First-principles data

gas-phase reaction WO(OH)4 → WO(OH)3 + OH; a collision-limit estimate on PBE0-D3(BJ) (remark: not checked against measurements); log10 of the upper-bound first-order rate constant (s⁻¹) in the high-pressure limit at 200 °C: -24.0; log10 of the upper-bound first-order rate constant (s⁻¹) in the high-pressure limit at 300 °C: -16.6; log10 of the upper-bound first-order rate constant (s⁻¹) in the high-pressure limit at 400 °C: -11.5
diamond cubic elemental silicon, defect pair of an interstitial H atom and an interstitial Fe atom (Hᵢ–Feᵢ), charge +2, spin 3/2, about Cs symmetry, nucleus: Si with 4 Si at 2.34 to 2.36 Å, 4.79 Å from the atom with the most spin, mean of 2 alike; PBEsol on HSE06 geometries (remark: the isotropic part lacks core polarization); Si-29 contact hyperfine constant: 1.49 MHz; anisotropic ²⁹Si hyperfine constant b (A∥ = a + 2b): -0.85 MHz
Rh (elemental rhodium) (space group Fm-3m), sheared along [11-2] on (111), cell otherwise free to relax; r2SCAN (remark: this method missed its lab check); ideal shear strength τ_max (first peak of true stress vs. strain): 12.4 GPa; ratio of ideal shear strength to shear modulus: 0.086
amorphous InGaZnO4 of low density (5.24 g/cm³), O atom (bonded to 2 Ga and 1 Zn; 2.69 Å from the defect) at interstitial H (charge +1; as a hydroxyl; nearest metals Ga at 2.4 Å, Ga at 2.5 Å, Ga at 2.5 Å, Ga at 2.6 Å and Zn at 2.8 Å); HSE06 on r2SCAN geometries (remark: such values missed their lab check; a learned potential made the glass); nuclear quadrupole coupling constant C_Q of ¹⁷O: 5.61 MHz
gas-phase reaction MoOFCl⁻ → MoFCl + O⁻; ωB97M-V//ωB97X-D3(BJ) (remark: not checked against measurements); dissociation energy at 0 K: 7.09 eV
antipolar orthorhombic (Pbca) Hf0.5Zr0.5O2 with Gd on 6.25% of the cation sites and compensating vacancies on 1.56% of the O sites, clamped to the polar phase's (111) plane at 0% biaxial strain, in its own lowest orientation, one quasi-random Hf15Zr15Gd2O63 cell; r2SCAN+rVV10; average AIM (Bader) charge of Gd: 2.19 e; average AIM (Bader) charge of Hf: 2.73 e; average AIM (Bader) charge of Zr: 2.69 e; average AIM (Bader) charge of O: -1.36 e
Al(CH₃CH(CH₂)CH₃)(CH₃) adsorbed at the (110) face of Al₃Ti with Al termination; rev-vdW-DF2 (remark: this method missed its lab check; some starts fell apart, so it may be short-lived); energy of formation from Al(s), CH₄(g) and H₂(g): 2.27 eV
an isolated pair of neutral Be and Tl atoms, lowest electronic state found, head-on collision, by centre-of-mass energy; scalar-relativistic Hartree-Fock (remark: not checked against measurements); distance of closest approach r_0 at E = 1000 eV: 0.4037 Å; distance of closest approach r_0 at E = 3000 eV: 0.2579 Å
beta-trisilicon tetranitride, defect pair of Si on the N site and Hf incorporated on the Si sublattice (Si_N–Hf_Si), charge +3, Cs symmetry, local vibrational mode: the 2nd highest of 3 found about its light atoms, mostly of atoms other than the defect's Si, in a phonon gap; PBEsol at r2SCAN's lattice (remark: its lab check passed, but had no case like this; further local modes may be missing; may lie within the host's longitudinal optical band); harmonic vibrational frequency: 758 1/cm
BaCd (space group Pm-3m), r2SCAN-relaxed structure; HSE06 + Boltzmann transport with a constant mean free path (remark: the same calculation in r2SCAN missed its lab check); ordinary R_H at 295 K (low-field limit, negative if electron-like): 1.97 ×10⁻¹⁰ m³/C
bare monoclinic ZrO2(-111), N atom (bonded to 2 C and Hf, and to Zr of the surface; one of 2 alike) of intact adsorbed HfCp(NMe2)3, coverage 0.75 per nm²; PBEsol ΔSCF on r2SCAN+rVV10 geometries (remark: its lab check passed, but had no case like this); N 1s binding energy (referenced to the vacuum level of the adsorbate-free surface, calibrated to one measured line): 402.98 eV
amorphous InZnO_x (In/Zn = 1/1), In atom (neighbours O at 2.06, 2.06, 2.13, 2.15 and 2.46 Å; nearest metal Zn at 2.77 Å; 2.12 Å from the defect) at an O vacancy (charge +1; the missing O was bonded to 3 In and 1 Zn; nearest metals Zn at 1.8 Å, In at 2.1 Å, In at 2.1 Å, In at 2.9 Å and In at 3.1 Å); LAK on r2SCAN geometries (remark: a learned potential made the glass; it may ionize in a larger cell; this form is never the stable one in HSE06); N_s↑ − N_s↓ in the atom's PAW sphere: -0.003 electrons; on-site p spin magnetisation within the PAW radius: 0.002 electrons; l = 2 spin population in the atom's PAW augmentation sphere: 0.007 electrons
atomic F adsorbed on Ni/Si-terminated NiSi(010) (axes b < a < c); r2SCAN+rVV10//rev-vdW-DF2 (remark: the same calculation in rev-vdW-DF2 missed its lab check); adsorption energy (negative values indicate binding): -5.46 eV; formation energy ΔE_f with respect to gaseous HF and H₂: -1.79 eV
a free-standing (011) film of 7 cation layers cut from polar orthorhombic (Pca21) HfO2, polar axis c, bare; r2SCAN+rVV10 (remark: not checked against measurements; it may have no barrier to the lower form; only metastable); film-center polar displacement along the bulk polar direction divided by the bulk polar displacement: 69 %; magnitude of the in-plane cation–anion polar displacement at the film center: 0.210 Å; mid-slab polar offset of cations from anions in the direction of the positive surface: 0.073 Å
CO_ads on nickel (111); rev-vdW-DF2 (remark: this method missed its lab check); adsorption energy (negative values indicate binding): -2.01 eV; formation energy w.r.t. CH₄(g) + H₂O(g) + H₂(g): 0.75 eV
S substitutionals on Si sites at the (011) TB in C54 TiSi₂, 3.53 nm⁻² solute, setting a < b < c; r2SCAN + Landauer transport (remark: this method missed its lab check on pure metals' clean boundaries; the solute hardly binds there; the solute's site lies off the boundary plane; may not be converged); solute contribution to the specific grain boundary resistance: 0.555 fΩ m²; AR: 1.38 fΩ m²; mean electron reflection probability: 45.8 %; Landauer G/A: 0.3314 ×10¹⁵ S/m²